AuBiSeTe (space group R3m) was studied in PBE+D3(BJ), where its cell volume per atom equals 32.1 A^3/atom. Within r2SCAN, ordered Cd0.5Zn0.5O (space group Cm) is found to have a cell volume per atom of 14.0 A^3/atom. Within PBE, ordered InP0.5As0.25Sb0.25 (space group P-4m2) (pressurized to 6 GPa) is found to have a cell volume per atom of 26.7 A^3/atom. Within LDA, AlInYN3 (space group I4mm) (pressurized to 2.5 GPa) is found to have a cell volume per atom of 11.6 A^3/atom. Within MACE-MPA-0 (machine-learned potential), Ni9Fe2Mn (space group Cmmm) (pressurized to 9 GPa) is found to have a cell volume per atom of 10.8 A^3/atom. Within PBEsol, ordered Sc0.5Al0.5Ti2N (space group P-6m2) is found to have a cell volume per atom of 13.8 A^3/atom. Within PBE+D3(BJ), GeHg2SnO5 (space group P3m1) is found to have a cell volume per atom of 14.8 A^3/atom. Within PBEsol, GaInNSb (space group Cm) is found to have a cell volume per atom of 19.7 A^3/atom.